| Compound | Space group | Theory | Remark | Calculated band gap [eV] |
|---|---|---|---|---|
| AgIBr5 | #2 | r2SCAN+rVV10 | - | 0.00 |
| NaCaHoH6 | #174 | HSE06 | 4f levels left out | 4.22 |